InAl₇N₈ in Cm, no. 8, Si atom occupying an Al lattice site, chemically ordered alloy, 4b position with a first shell of 4 N at a mean radius of 1.89 Å, each μ fixed at its elemental-phase value | r2SCAN with HSE06 band edges (remark: not checked against measurements) | defect formation energy with EF halfway between the VBM and CBM: 0.28 eV | stable charge state q at midgap EF: 1 e
H-covered Ge(001)-2×1, reaction SiCl2(g) + H* → SiHCl2* (insertion in a surface bond) at a surface Sn atom next to Ge, 2.56 nm² cell | r2SCAN+rVV10 (remark: not checked against measurements) | adsorption energy of the reactant before it reacts (negative values mean binding): -0.83 eV | energy of the product relative to the separated reactants: -2.22 eV
silicon, Se-vacancy complex, total magnetic moment 1 μB for q = +1 and 2 μB for q = 0 | DD-r2SCAN (remark: the spin is unsure; such values missed their lab check) | luminescence band width at 0 K for capture of an electron by the defect with charge +1: 0.13 eV
As in place of one Ti atom 2.2 Å below the Ti(0001) surface | rev-vdW-DF2 (remark: this method missed its lab check on pure metals; magnetic, but relaxed without spin) | substitution energy E_sub with AsH₃ gas minus 3/2 H₂ as the As reservoir and solid Ti as the Ti reservoir: -2.37 eV | segregation energy relative to the equivalent site 4.5 Å below the surface (negative if this site is favored): 0.35 eV
Co(CH₃CH(CH₂)NC(CH₃)NCH(CH₃)CH₃) on the Co/Si-terminated CoSi(100) surface | rev-vdW-DF2 | minimum adsorbate–surface Co–Si distance: 2.20 Å | shortest Co-Co bond length at the adsorbate/surface interface: 2.55 Å | minimum adsorbate–surface C–Si distance: 1.92 Å | minimum adsorbate–surface N–Co distance: 1.93 Å | r_max(C–C), adsorbate-internal bonds: 1.53 Å | max. Co-N bond length (adsorbate): 1.96 Å
As-substituted 3C-SiC (F-43m) at a doping level of 3.0×10²¹ atoms/cm³ (6.25% of C lattice positions), periodically repeated neutral dopants, lattice constants fixed at the undoped r2SCAN values, no SOC | r2SCAN (remark: not checked against measurements) | EF relative to the CB edge (undoped host, rigid bands, equal number of added electrons): 0.960 eV | density of states at the Fermi energy for a rigid-band model of the pristine host with equal electron density: 5.6e+21 per eV per cm³
β-silicon nitride, interstitial C atom, net charge +2 e | r2SCAN | Bader charge on a single N atom at 3.1 Å from the defect centre: -2.31 e | Bader charge on a single Si atom at 3.1 Å from the defect centre: 3.09 e | Bader charge on a single N atom at 3.4 Å from the defect centre: -2.31 e
bare Mo(110), reaction [O]* + Mo(NMe2)4 → NMe2* + [O]Mo(NMe2)3 (Mo(NMe2)4 = tetrakis(dimethylamido)molybdenum) at a full inhibitor layer of acetic acid (bound by AcOH → C2H3O* + O* + ½ H2; 3.9 per nm²), 1.54 nm² cell, gas at 10 Pa | transition-state theory on r2SCAN+rVV10 (remark: not checked against measurements; from a constrained structure, not a true saddle; the adsorbed precursor is ionized, so this holds only at about one per cell; the true top may be higher; with estimated vibrations) | log10 of the forward prefactor in s⁻¹ at 250 °C, with the adsorbed state as the initial state: 9.4 | decadic logarithm of the rate coefficient in s⁻¹ for reaction out of the adsorbed state at 250 °C: -6.8
monoclinic (P21/c) ZrO2 with Ce on 6.25% of the cation sites, clamped to the polar phase's (001) plane at 0% biaxial strain, in its own lowest orientation, one quasi-random Zr30Ce2O64 cell | LDA (remark: not checked against measurements) | smallest of the three pseudocubic lattice parameters: 5.043 Å | pseudocubic lattice parameter bpc, with apc ≤ bpc ≤ cpc: 5.229 Å | long-axis lattice parameter of the pseudocubic cell: 5.256 Å
fluorinated m-ZrO₂(1̄11), F areal density 18.0 × 10¹⁴ cm⁻², ligand transfer F* + BCl3 → Cl* + BFCl2, which hands Cl to a top Zr atom (originally bonded to 5 F and 3 O; already with 2 Cl in place of as many F), in-plane supercell area: 1.33 nm2 | transition-state theory on HSE06-D3(BJ)//r2SCAN+rVV10 (remark: r2SCAN+rVV10 missed its lab check on barriers; a surface atom is also pulled from its site; the starting surface has a lower form; the surface is metastable, as it has a lower form) | log10 of the rate per vacant site in s⁻¹ for barrier crossing from the gas phase, 1 Torr and 150 °C: -4.1 | log10 of the rate per vacant site in s⁻¹ for barrier crossing from the gas phase, 1 Torr and 250 °C: -3.2 | log10 of the rate per vacant site in s⁻¹ for barrier crossing from the gas phase, 1 Torr and 350 °C: -2.5 | common logarithm of the elementary-step rate constant in s⁻¹ at 150 °C, referenced to the adsorbed state: 0.5 | common logarithm of the elementary-step rate constant in s⁻¹ at 250 °C, referenced to the adsorbed state: 2.6 | common logarithm of the elementary-step rate constant in s⁻¹ at 350 °C, referenced to the adsorbed state: 3.9
bare TiN(100) slab, reaction [C2H6N]* + Mo(C6H6)2 → [C2H6N]Mo(C6H6)* + C6H6 at a full inhibitor layer of bis(dimethylamino)dimethylsilane (bound by SiMe2(NMe2)2 → SiC4H12N* + C2H6N*; 1.1 per nm²), 1.78 nm² slab cell, gas phase at 10 Pa | transition-state theory on r2SCAN+rVV10 (remark: not checked against measurements; a structure isn't fully relaxed; from a constrained structure, not a true saddle; its electronic state is in doubt; other bonds change too; the true top may be higher; with estimated vibrations) | log10 of net reaction events per site per second at 150 °C, disregarding competing reactions: -16.2 | log10 of net reaction events per site per second at 250 °C, disregarding competing reactions: -13.1 | log10 of net reaction events per site per second at 350 °C, disregarding competing reactions: -10.9
cubic Laves phase YRh₂, r²SCAN geometry | r2SCAN | ⟨vF⟩: 4.55 ×10⁵ m/s
β-gallium oxide in C2/m, no. 12, vacancy on the Ga sublattice, charge +2, spin 3/2, on the Ga site with 4 O at a mean 1.84 Å, about C1 symmetry, nucleus: O with 3 Ga at 1.87 to 2.01 Å, 4.83 Å from the atom with the most spin, mean of 2 alike | HSE06 (remark: a lower, rearranged state exists; the state is in doubt; the ground state is unsure) | PAW-sphere p spin population of the atom: 0.421 electrons
5-layer stack of BN in Ab Ca Ab Ba Ac stacking, registry given bottom first, anions in caps | LDA (remark: not checked against measurements) | mean on-site electrostatic potential of layer 2 with respect to that of layer 1 (layers labeled from the bottom): -126.4 mV | mean on-site electrostatic potential of layer 3 with respect to that of layer 2 (layers labeled from the bottom): 140.6 mV | mean on-site electrostatic potential of layer 4 with respect to that of layer 3 (layers labeled from the bottom): 7.0 mV | mean on-site electrostatic potential of layer 5 with respect to that of layer 4 (layers labeled from the bottom): 129.3 mV
gaseous HfBr(NMe2), name: bromo(dimethylamido)hafnium | ωB97M-V//ωB97X-D3(BJ) (remark: the spin-orbit correction may lower a closed shell slightly too much) | E(triplet) − E(singlet): 0.66 eV
gas-phase reaction La(OtBu)3 → La(OH)(OtBu)2 + Me2C=CH2 | ωB97M(2)//PBE0-D3(BJ) (remark: not checked against measurements) | reaction enthalpy ΔHr at T = 298 K: 71.1 kJ mol⁻¹
CF₂ on clean Ni(111), non-dissociative adsorption, θ = 1.20 nm⁻² | r2SCAN+rVV10 | sum of the net atomic Bader charges over the adsorbate: -0.42 e | ΔΦ: 0.19 eV | unsigned net spin moment of the adsorbate by Hirshfeld population analysis: 0.13 μ_B
amorphous SiO2 with 4.1 OH per nm², reaction O-H* + Ru(dmpd)2 → O-Ru(dmpd)* + Hdmpd (Ru(dmpd)2 = bis(2,4-dimethylpentadienyl)ruthenium) at a full inhibitor layer of (dimethylamino)trimethylsilane (bound by SiMe3(NMe2) + H* → SiC3H9* + C2H7N; 2.8 per nm²), less one molecule per cell,, 1.45 nm² cell | ωB97M-V//r2SCAN+rVV10 (remark: not checked against measurements; one patch of a glass that a learned potential made; the slab has a lower form) | TS energy relative to separated reactants: 0.49 eV | Ea from the adsorbed state: 1.34 eV | change in transition-state energy due to the inhibitor (inhibited − uninhibited, most favorable site on each): 0.36 eV | energy change of reaction from isolated reactants to adsorbed products: 0.12 eV | ΔE_rxn (separated reactants → separated products): 0.79 eV
a shorted capacitor of wurtzite Al0.67Sc0.33N (0001) between Pt(111) electrodes, 8 cation planes thick, ordered alloy with zigzag chains of the rarer cation, fcc Pt strained to fit the film, abrupt single-domain model, with 1/3 H added for each outermost cation at its top interface, polarized toward the top interface | r2SCAN+rVV10 (remark: the same calculation in HSE06 missed its lab check) | electron barrier Φe at the interface with negative bound polarization charge: 1.88 eV | n-type Schottky barrier with polarisation pointing towards the interface: 2.15 eV | φBp at the interface where P points from the electrode into the film: 1.46 eV | Φp (P pointing toward the interface): 1.20 eV
gaseous ZnCl2(PH3), name: dichloro(phosphine)zinc | ωB97M-V//ωB97X-D3(BJ) | Zn 4s character of the excess-electron orbital in the fragmented anion: 56 % | Cl 3p character of the excess-electron orbital in the fragmented anion: 23 % | fraction of the fragmented anion's excess-electron orbital lying outside the occupied free-atom shells: 17 % | r.m.s. radius of the captured electron's orbital in the anion after dissociation: 2.1 Å
isolated system of one neutral lithium atom and one neutral cesium atom, head-on approach along the lowest potential curve found, at the stated c.m. energy | scalar-relativistic MP2 (remark: not checked against measurements; less sure, as one determinant describes the pair poorly) | distance of closest approach at 1 eV: 2.402 Å | distance of closest approach at 3 eV: 1.924 Å
otherwise H-terminated Si(110), reaction SiH2Cl* + H* → SiH2* + HCl(g) (elimination from an adsorbed fragment; the group's Cl leaves with the other site's H) at two bonded surface atoms (Ge-SiH2Cl and Ge-H), 1.25 nm² simulation cell | HSE06-D3(BJ)//r2SCAN+rVV10 (remark: not checked against measurements; no saddle was found; the path's product lies well above the lowest) | barrier height: 2.88 eV
reaction P(SiH₃)₂(g) → P(SiH₃)(g) + SiH₃(g) | B2GP-PLYP-D3(BJ)//ωB97X-D3(BJ) (remark: not checked against measurements) | bond dissociation energy at 0 K: 2.88 eV
cyclo[C(CH₂CH₃)(SiCl₂)CHCHCHCH]/CsCl-type RuSi(110) (Ru/Si termination) | r2SCAN+rVV10//rev-vdW-DF2 (remark: the same calculation in rev-vdW-DF2 missed its lab check) | formation energy w.r.t. CH₄(g) + SiH₄(g) + HCl(g) + H₂(g): 4.06 eV
amorphous InGaZnO4, In atom (neighbours O at 2.08, 2.17, 2.35 and 2.48 Å; nearest metal Ga at 2.97 Å; 1.99 Å from the defect) with the most spin in its sphere at an O vacancy holding one H (charge 0; as H on metal; the missing O was bonded to 1 In, 1 Ga and 1 Zn; nearest metals Ga at 1.8 Å, In at 2.0 Å, Zn at 2.5 Å, Zn at 2.8 Å and Ga at 3.6 Å) | r2SCAN (remark: not checked against measurements; a learned potential made the glass; it may ionize in a larger cell; this method's Ga and In couplings were 30 to 70% too small in two measured radicals; the isotropic part lacks core polarization; this form is never the stable one in HSE06) | ¹¹⁵In Fermi contact hyperfine coupling: 5699 MHz | principal ¹¹⁵In hyperfine coupling constant of least magnitude: 5624 MHz | ¹¹⁵In A-tensor principal value (middle by absolute value): 5626 MHz | largest-magnitude principal value of the ¹¹⁵In hyperfine tensor: 5848 MHz
α-In₂Se₃-type In₂S₃ bilayer with AbBcA BaCcB stacking and the fourfold-coordinated cations of both layers away from the interface, registry given bottom first, anions in caps, symmetric dual-gate FET doping, electronic T = 300 K, frozen ions | rev-vdW-DF2 with spin-orbit coupling (remark: not checked against measurements) | n_1/n_tot (layers numbered from the bottom) at electron doping n_tot = 0.3×10¹³ cm⁻²: 0.50 | n_2/n_tot (layers numbered from the bottom) at electron doping n_tot = 0.3×10¹³ cm⁻²: 0.50 | n_1/n_tot (layers numbered from the bottom) at electron doping n_tot = 1×10¹³ cm⁻²: 0.50 | n_2/n_tot (layers numbered from the bottom) at electron doping n_tot = 1×10¹³ cm⁻²: 0.50 | n_1/n_tot (layers numbered from the bottom) at electron doping n_tot = 3×10¹³ cm⁻²: 0.50 | n_2/n_tot (layers numbered from the bottom) at electron doping n_tot = 3×10¹³ cm⁻²: 0.50
O vacancy near the interface of a SiO₂ layer on the polar faces of Al₀.₂₅Ga₀.₇₅N, 1.0 Å into the amorphous SiO2 from interface 1, the metal face, (0001), of Al0.25Ga0.75N against SiO2, total charge +1, reaction: H in the O vacancy → the vacancy + H on a nearby anion | HISS + transition-state theory with a kT/h prefactor (remark: one path at one site in one model; not checked against measurements) | log10 of the forward rate constant (s⁻¹) from the ZPE-corrected barrier at 125 °C: -13.0 | log10 of the forward rate constant (s⁻¹) from the ZPE-corrected barrier at 400 °C: -2.2
gaseous Fe(CO)(NO)⁺, cation of: carbonyl(nitrosyl)iron | ωB97M-V//ωB97X-D3(BJ) (remark: a ground state's spin is unsure; spin-contaminated) | spin multiplicity of the ground state: 3
wurtzite-type Al₀.₇₅Sc₀.₂₅N doped with hafnium on 4.17% of the cation sites and carbon on 4.17% of the anion sites, zero stress, one Al₃₄Sc₁₂Hf₂C₂N₄₆ special quasirandom structure (SQS) | r2SCAN+rVV10 | average Born dynamical charge of Al transverse to the c axis: 2.62 e | mean Z*∥(Al), parallel to c: 2.74 e | average Born dynamical charge of Sc transverse to the c axis: 3.05 e | mean Z*∥(Sc), parallel to c: 3.35 e | average Born dynamical charge of Hf transverse to the c axis: 3.13 e | mean Z*∥(Hf), parallel to c: 3.91 e
GaCl₃ adsorbed at the bare (0001) face of α-Al₂O₃, non-dissociative adsorption, θ = 0.73 nm⁻² | r2SCAN+rVV10 | shortest Cl-Al bond length between adsorbate and surface: 2.27 Å | shortest Ga-O bond length between adsorbate and surface: 1.98 Å | largest change in d(Ga–Cl) from the free to the adsorbed molecule: 0.291 Å
[Ti(OH)(H₂O)₅]2+ = [Ti(OH)₂(H₂O)₄]+ + H+ (aqueous) | r2SCAN-D4/SMD//B3LYP-D4 with no outer waters and a literature proton hydration energy (remark: the same calculation in ωB97M-V/SMD missed its lab check; the method's mean absolute error on like measurements is 4.0 log units) | dissociation constant (pKa, 25 °C): 2.8
a shorted capacitor of wurtzite Al0.75Sc0.25N (0001) between W(110) electrodes, 8 cation planes thick, ordered alloy with zigzag chains of the rarer cation, bcc W strained to fit the film, abrupt single-domain model | RPBE on r2SCAN+rVV10 geometries (remark: the same calculation in HSE06 missed its lab check; the electrode is strained by up to 6.7%) | electron barrier Φe at the interface with negative bound polarization charge: 1.23 eV | n-type Schottky barrier with polarisation pointing towards the interface: 2.09 eV | φBp at the interface where P points from the electrode into the film: 2.60 eV | Φp (P pointing toward the interface): 1.74 eV